Ta substituting for Cu at the Σ5 (210)[001] symmetric tilt grain boundary in fcc Cu, one Ta atom per 0.14 nm² of boundary, pulled along its normal at 0 K with the lateral lattice held, 30-site bicrystal 3.6 Å across at its narrowest with boundaries 12 Å apart, strain counted from the clean bicrystal's length
functional: DFT (r2SCAN)
distance between the Cu-Cu neighbours that the load stretches most (at the highest stress): 3.40 Å
radius of the largest void, to the nearest nucleus (at the highest stress): 2.3 Å
largest lateral slip between neighbouring atoms (at the highest stress): 0.1 Å

CuPd [Pm-3m], in shear on (110) along [1-11], other stresses relaxed
functional: DFT (r2SCAN)
remark: past the first instability in r2SCAN
distance between the Cu-Cu neighbours that the load stretches most (at 7% shear strain): 3.120 Å
distance between the Cu-Cu neighbours that the load stretches most (at 7.9% shear strain): 3.141 Å
distance between the Cu-Cu neighbours that the load stretches most (at 8.8% shear strain): 3.162 Å
distance between the Cu-Cu neighbours that the load stretches most (at 10.5% shear strain): 3.205 Å
distance between the Cu-Cu neighbours that the load stretches most (at 11.4% shear strain): 3.227 Å
distance between the Cu-Cu neighbours that the load stretches most (at 11.8% shear strain): 3.238 Å